Simulation summary

Compound; Symmetry; System; Functional; Remark; Result
Mg3Pd3Zn2 intermetallic; Immm; -; rev-vdW-DF2; -; DOS within ~0.4 eV of E_F 0.266 states/eV per atom
indium tin chromium fluoride InSnCrF6; P3; -; TM; doubtful: it includes the strain energy of another functional's geometry; formation energy from the elements -2.38 eV per atom
Mg3Cu2In intermetallic; P4/mmm; same cell size and shape as Mg3Au2In; DFT (r2SCAN); without LO-TO splitting; highest optical phonon frequency at Γ 267 cm^-1
stannite CdCu2SiTe4; I-42m; -; DFT (r2SCAN); -; V/N 28.0 Å^3/atom
cesium mercury bromide Cs2HgBr; Cmcm; -; DFT (LDA); -; calculated VBM–CBM gap 0.00 eV
AgAlGeO4; I-4; -; DFT (PBEsol); -; "G_VRH 24.52 GPa; Young's modulus (Voigt–Reuss–Hill average) 66.46 GPa; second-order elastic constant C11 108.4 GPa; second-order elastic constant C12 57.33 GPa; second-order elastic constant C13 66.31 GPa"
B27 TiSi; -; (100)-plane biaxial strain: +1.6%; DFT (r2SCAN); -; V/N 15.0 Å^3/atom
lead scandium oxide Pb3Sc4O9; R-3; -; DFT (r2SCAN); -; lowest ω_opt(Γ) (< 0 if imaginary) -128.7 cm^-1
ordered Zr0.5Ti0.5As; P63mc; -; DFT (r2SCAN); -; formation energy from the elements -1.20 eV per atom
VIr; Pm-3m; -; TM; -; formation energy from the elements -0.22 eV per atom
scandium indium aluminum nitride Sc2InAl3N6; P-3m1; -; SCAN0; -; calculated direct gap E_g,dir 4.280 eV
MgZnTe2; I-42d; -1% biaxial strain in the (110) plane; HSEsol+SOC; without LO-TO splitting; highest optical phonon frequency at Γ 265 cm^-1